DFT results

niobium tungsten carbide (Nb3WC4) in Fmm2, #42 was studied in DFT-LDA (remark: doubtful: it includes the strain energy of another functional's geometry), where its energy of formation equals -0.21 eV/atom. Ni substituting for Pd (10-fold site) in HfPdGa in P-62c (1 in 12) was studied in HSE, where its density of states within about 0.4 eV of the Fermi level equals 0.254 states/eV per atom. Within WC, substitutional Au on the Pt site in Li-La-Pt-Sn compound LiLaPtSn in F-43m, #216 (1-in-8 replacement) (remark: doubtful: it includes the strain energy of another functional's geometry) is found to have a substitution energy of 1.00 eV. Within r²SCAN, a (0 1 0)-oriented surface of Pt-Pd-Ga compound Pt3Pd2Ga in C2/m, #12 (film 8.4 angstroms in thickness) is found to have a work function of 5.05 eV. A neutral Ge vacancy (site 3 of 4) in rhodium iridium germanide (Rh3IrGe4) in Pm, #6 (32-atom host supercell) was studied in r²SCAN, where its mean outward shift of the defect site's first shell of neighbours equals -0.003 Å and its largest shift of a host atom equals 0.104 Å. Within HSE, a neutral Ir vacancy in La-Ir-Ni compound La2Ir2Ni in C2/m, #12 (relative to the pure elements, supercell of 30 atoms) (remark: doubtful: it includes the strain energy of another functional's geometry) is found to have a defect formation energy of 1.99 eV. Within GGA-PBEsol, ordered GaP0.125As0.75Sb0.125 in Cm, #8 is found to have an energy of formation of -0.28 eV/atom. Within HSE, calcium niobium nitride (Ca2NbN3) in C2/c, #15 is found to have a mean electron mass of 0.52 m_e. a (1 1 0)-oriented BaAgAsTe3 surface in P21/m, #11 (film 11.6 angstroms in thickness) was studied in GGA-PBEsol, where its electron affinity equals 3.31 eV. Within r²SCAN+SOC, a neutral Sr vacancy (5-fold site) in Sr-Al compound Sr5Al6 in P-6m2, #187 (aluminum-rich, 33 atoms/cell) (remark: doubtful: it includes the strain energy of another functional's geometry) is found to have a defect formation energy of 1.78 eV. ordered Cd0.75Zn0.25S0.25Te0.75 in Amm2, #38 was studied in r²SCAN, where its bulk modulus equals 45 GPa. Within HSEsol, a neutral C vacancy (5-fold site) in ordered Cs0.5Na0.5C in Pbcm, #57 (32-atom host supercell) (remark: doubtful: differences from other cells or methods may come from unequal k-meshes, smearings or other settings) is found to have a largest spin moment on one atom of 1.439 μB. calcium rhodium nitride (Ca2RhN2) in I4/mmm, #139 was studied in GGA-PBEsol, where its energy of formation equals -0.66 eV/atom. Substitutional Cd on the Ag site in Mo-Pd-Ag compound MoPd9Ag2 in P4/mmm, #123 (1-in-4 replacement) was studied in vdW-DF-C09 (remark: doubtful: it includes the strain energy of another functional's geometry), where its substitution energy equals -0.99 eV. Within HSE, Cd3Hg2Zn2S7 in R3m is found to have a theoretical widest gap near the Fermi level of 1.269 eV and a theoretical gap between filled and empty levels of 1.269 eV. The (10-10) surface of Rh3Sn in P63/mmc (9.6 Å film) was studied in r²SCAN, where its mean distance to the nearest neighbour equals 2.682 Å, its distance between the film's outermost nuclei equals 8.023 Å and its shortest distance between two atoms equals 2.614 Å. stannite Cu2HgGeTe4 in I-42m, #121 was studied in SevenNet-l3i5 (machine-learned potential), where its elastic constant C44 equals 21.97 GPa, its Poisson's ratio (Hill average) equals 0.339, its longitudinal speed of sound in a polycrystal equals 3.222 km/s, its transverse speed of sound in a polycrystal equals 1.589 km/s and its elastic Debye temperature equals 171.7 K. Within r²SCAN, ScBi3O6 in P21/c is found to have a volume of 14.6 Å³/atom. The (010) surface of Cd3Hg2S4Te in Imm2 (8.5 Å film) was studied in r²SCAN, where its electron affinity equals 4.40 eV. A freestanding sheet of WSTe in R3m, #160 (1L) was studied in HSE06+D3 (remark: doubtful), where its electron affinity equals 4.28 eV. Within r²SCAN+D3(BJ)-ATM, substitutional Te on the I site (site 1 of 2) in cesium rubidium yttrium iodide (CsRb2YI6) in R3, #146 (1-in-18 replacement) (remark: doubtful: it includes the strain energy of another functional's geometry) is found to have a substitution energy of 2.44 eV. Within r²SCAN+rVV10, As substituting for O in anatase TiO2 in I41/amd (1 in 20) (remark: doubtful: it includes the strain energy of another functional's geometry) is found to have a substitution energy of 7.84 eV. Substitutional Pt on the Mo site in molybdenum phosphide (MoP) in P3m1, #156 (1-in-18 replacement) was studied in HSE, where its density of states within about 0.4 eV of the Fermi level equals 0.277 states/eV per atom. Ta substituting for Nb in HfNbCS in P-6m2 (1 in 8) was studied in rev-vdW-DF2 (remark: doubtful: it includes the strain energy of another functional's geometry), where its substitution energy equals 0.08 eV. Heusler YAu2In was studied in SevenNet-l3i5 (machine-learned potential), where its energy of formation equals -0.71 eV/atom. the Ba-Sr-Mg compound Ba2SrMg in P4mm, #99 was studied in HSE, where its theoretical band gap equals 0.00 eV. Within HSE, a (11-20)-oriented surface of Co-Pt-Ni compound Co4PtNi in P6/mmm, #191 (film 6.0 angstroms in thickness) (remark: doubtful: the cells may be in different spin or electronic states, so their differences needn't come from the stated change) is found to have a density of states within about 0.2 eV of the Fermi level of 0.291 states/eV per atom, a spin polarisation near the Fermi level of -17.39 % and a largest spin moment on one atom of 2.290 μB. ordered In0.5Ga1.5Te5 in Cm, #8 was studied in DFT-LDA (remark: doubtful: it includes the strain energy of another functional's geometry), where its energy of mixing from Ga2Te5 and In2Te5 in the Cmc21 structure equals 3.485 meV/atom. A (0001)-oriented surface of barium nickel fluoride (Ba2NiF6) in P-3m1, #164 (film 9.0 angstroms in thickness) was studied in r²SCAN, where its ionization energy equals 4.58 eV. Within mBEEF, the V-W compound V4W3 in C2/m, #12 is found to have a theoretical band gap of 0.00 eV. Within r²SCAN, a (11-20)-oriented CrMo2CN2 surface in P-6m2, #187 (film 7.0 angstroms in thickness) is found to have a mean distance to the nearest neighbour of 2.021 Å, a distance between the film's outermost nuclei of 5.564 Å and a shortest distance between two atoms of 1.874 Å. Within r²SCAN, the Ba-Pd-Ga compound BaPd3Ga2 in P6/mmm, #191 is found to have a lattice constant a of 5.792 Å and a lattice constant c of 3.971 Å.